Simulation summary

According to r2SCAN meta-GGA, the substitutional-interstitial Cu-O pair (Cu on the Rh site) in metallic rhodium (Rh) (Fm$\bar{3}$m) (108-site supercell, pair separation 4.20 Å, 1 common host neighbor, O coordinated by 4 Rh) has a shortest O-Rh interatomic distance of 1.92 Å.